DFT results

Within HSE06, a niobium substitutional in cubic diamond (carbon) (charge 0, spin 1/2, about D2d symmetry, nucleus: C with 4 C at 1.54 to 1.56 Å, 2.95 Å from the atom with the most spin, mean of 8 alike) is found to have an isotropic ¹³C hyperfine coupling a of 2.30 MHz, an axial ¹³C hyperfine coupling b (A∥ = a + 2b) of 0.69 MHz and a net spin on the atom (in its Voronoi cell) of 0.004 electrons. Within HSE06, a gallium–gallium defect pair (Ga<sub>Si</sub>–Ga<sub>Si</sub>) in 4H-silicon carbide (4H polytype, charge -1, spin 1/2, on the hexagonal site of Si and the hexagonal site of Si, about Cs symmetry, nucleus: C with 4 Si at 1.87 to 1.89 Å, 2.99 Å from the atom with the most spin, mean of 2 alike) is found to have an isotropic ¹³C hyperfine coupling a of 2.82 MHz, an axial ¹³C hyperfine coupling b (A∥ = a + 2b) of 3.11 MHz, a net spin on the atom (in its Voronoi cell) of 0.026 electrons, a net s spin on the atom (in its PAW sphere) of 0.001 electrons and a net p spin on the atom (in its PAW sphere) of 0.017 electrons.